Calculations on Fe3ZnSb8 (iron zinc antimonide) [P2/m, #10] with r²SCAN yield a mean Bader basin volume (Fe) of 13.3 Å³, a mean Bader basin volume (Zn) of 15.2 Å³ and a mean Bader basin volume (Sb) of 26.0 Å³.
With r2SCAN+U, we obtain for Li3NiCo2O6 [C2/m] an effective density of valence states at 300 K of 1.6e+20 per cm³, a distance to the next valence band of its spin of 0.35 eV and a distance to the valence top of the other spin of 0.28 eV.
With r2SCAN shifted to the HSE06 gap, we obtain for CsNa3P4O12·4H2O [Imm2, #44] an onset of direct absorption at 1 per μm of 7.54 eV, a theoretical onset above band gap of 0.50 eV, an onset of direct absorption at 10 per μm of 8.81 eV, a direct absorption at 589 nm of 0.00 per μm and an efficiency of an ideal solar cell 0.5 μm thick by direct absorption of 0.0 %.
With r²SCAN, we obtain for Ba3Au3O (barium gold oxide) [C2/m, #12] a nearest neighbours (Ba–O) of 2.46 Å, a nearest neighbours (Au–Au) of 2.86 Å and a nearest neighbours (Ba–Au) of 3.35 Å.
With r2SCAN+rVV10 shifted to the HSE06 gap, we obtain for HoI2Br [C2/m] a refractive index at 589 nm (at 42° from c) of 2.04, a refractive index at 589 nm (along b) of 2.07 and a refractive index at 589 nm (at 23° from a) of 2.13.
Calculations on the Ti-Ag-Al compound Ti2AgAl3 [R-3m, #166] with r²SCAN yield an absorption of a small sphere in water (400 to 700 nm) of 18 μm²/μm³ and an absorption of a small sphere in water (700 to 1350 nm) of 5.4 μm²/μm³.
Calculations on Y4SiAsS2 [P2/m, #10] with r²SCAN yield a nearest neighbours (Y–Si) of 2.81 Å, a nearest neighbours (Y–As) of 2.85 Å and a nearest neighbours (Y–S) of 2.85 Å.
With r²SCAN, we obtain for K2EuF5 [Pnma] an electrons per atom (filled shells, F 2p) of 5.6 and a band centre from the valence band top (filled shells, F 2p) of -2.38 eV.
Calculations on Sr3Pt4As4 (strontium platinum arsenide) [Pmmm, #47] with r²SCAN (remark: metallic, and in good metals electrons carry most of the heat) yield a bulk over shear modulus of 2.56, a longitudinal sound speed of 3.82 km/s, a transverse sound speed of 1.94 km/s, a mean sound speed of 2.17 km/s, a Debye temperature of 232 K and a minimum lattice thermal conductivity of 0.55 W/(m K).
With r²SCAN, we obtain for Na2SnO3 [C2/c] a gap slope with pressure of 63.8 meV/GPa, a theoretical gap slope with log volume of -5.85 eV, a theoretical least direct gap slope with log volume of -5.46 eV and a hydrostatic bulk modulus of 91.8 GPa.
With r²SCAN, we obtain for Ca2Pd4Sn3Ge (calcium palladium tin germanide) [P-4m2, #115] a unscreened plasma energy of free electrons of 5.23 eV, a least unscreened plasma energy over polarisations of 3.56 eV, a lowest plasmon of 12.28 eV, a plasmonic quality −ε1/ε2 at 633 nm of 1.3, a sunlight absorbed by an opaque piece of 29 % and a daylight through a 10 nm film of 47 %.
With r²SCAN, we obtain for the La-Mg-Zn compound La2Mg5Zn12 [R-3m, #166] an interband ε2 (3 eV) of 13 and an interband ε2 (5 eV) of 4.2.